Within r2SCAN+U, CuF6PbPd (space group C2, monoclinic) is found to have a net magnetic moment μ of 0.11 Bohr magnetons per atom.

Within r2SCAN+U, CsMo4O28P7 (space group P-1, triclinic) is found to have a net magnetic moment μ of 0.00 Bohr magnetons per atom.

Within r²SCAN, Gd2Ge5Ru3 (space group Ibam, orthorhombic) is found to have a net magnetic moment μ of 0.00 Bohr magnetons per atom.

Within r2SCAN+rVV10, Bi2PSSr6 (space group P2_1/c, monoclinic) is found to have a net magnetic moment μ of 0.10 Bohr magnetons per atom.

EuFeKO3 (space group Cmcm, orthorhombic) was studied in r2SCAN+U, where its net magnetic moment μ equals 0.33 Bohr magnetons per atom.

CeHPo (space group P-6m2) was studied in r²SCAN, where its net magnetic moment μ equals 0.00 Bohr magnetons per atom.

Within r2SCAN+rVV10, Al2EuSe4 (space group Cccm, orthorhombic) is found to have a net magnetic moment μ of 1.00 Bohr magnetons per atom.

Within r²SCAN, Fe2Sb (space group I4/mmm, tetragonal) is found to have a net magnetic moment μ of 0.00 Bohr magnetons per atom.

IrPt6Rh2 (space group P-1, triclinic) was studied in r²SCAN, where its net magnetic moment μ equals 0.48 Bohr magnetons per atom.

Rh2SbSr5 (space group I4/mcm, tetragonal) was studied in r²SCAN, where its net magnetic moment μ equals 0.07 Bohr magnetons per atom.

Li4O18 (space group P2_1/c, monoclinic) was studied in r²SCAN, where its net magnetic moment μ equals 0.32 Bohr magnetons per atom.

MnCo4Ni8 (space group C2/m) was studied in r²SCAN, where its net magnetic moment μ equals 1.27 Bohr magnetons per atom.

Within r2SCAN+rVV10, NiTe2Y6 (space group P-62m, hexagonal) is found to have a net magnetic moment μ of 0.00 Bohr magnetons per atom.

Within r²SCAN, K3MnH6 (space group Fm-3m) is found to have a net magnetic moment μ of 0.00 Bohr magnetons per atom.

CrIr2Ta (space group P4/mmm, tetragonal) was studied in r²SCAN, where its net magnetic moment μ equals 0.00 Bohr magnetons per atom.

CoRbS3Sc (space group P2_1/m, monoclinic) was studied in r²SCAN, where its net magnetic moment μ equals 0.00 Bohr magnetons per atom.

Within r2SCAN+U, Ca2MoNpO6 (space group P2_1/c, monoclinic) is found to have a net magnetic moment μ of 0.50 Bohr magnetons per atom.

Within r²SCAN, CuY2Zr (space group P4/mmm, tetragonal) is found to have a net magnetic moment μ of 0.00 Bohr magnetons per atom.

manganic phosphate (space group P-1, triclinic) was studied in r2SCAN+U, where its net magnetic moment μ equals 0.00 Bohr magnetons per atom.

Within r²SCAN, Ti12NbSn3 (space group Pmmm) is found to have a net magnetic moment μ of 0.34 Bohr magnetons per atom.

Within r2SCAN+U, As4Bi4CoFe3O24 (space group P-1, triclinic) is found to have a net magnetic moment μ of 0.00 Bohr magnetons per atom.

Within r²SCAN, Eu3SbO7 (space group Cmcm) is found to have a net magnetic moment μ of 1.64 Bohr magnetons per atom.

Within r²SCAN, Ti12InGa3 (space group Pmmm) is found to have a net magnetic moment μ of 0.00 Bohr magnetons per atom.

Within r2SCAN+rVV10, ClGdH2S2 (space group P2_1/m, monoclinic) is found to have a net magnetic moment μ of 1.17 Bohr magnetons per atom.